[DFT-LDA] PuGa (space group I4/mmm), +1.5% uniaxial strain along [110] (remark: doubtful: it relaxed to a cell whose proportions differ from the given one's by over 8%): magnetic moment per atom = 2.51 μB per atom
[r2SCAN+rVV10] Nb3TiCN3 (space group R3m, rhombohedral): electronic DOS in a window of about ±0.2 eV centered on the Fermi energy = 0.338 states/eV per atom
[HSE06 hybrid DFT] Fe5Pt4Ni (space group P4/mmm): theoretical electronic band gap = 0.00 eV
[HSE06+D3] C6H4BrNO (space group P21/c), at 4 GPa: average electron effective mass = 3.35 mₑ